Computed values

DFT (LDA) predicts that LuAlBr2Cl4 (space group P1) (remark: doubtful: it includes the strain energy of another functional's geometry) has an energy of mixing from LuAlCl6 and LuAlBr6 in the C2 structure of 1.201 meV/atom.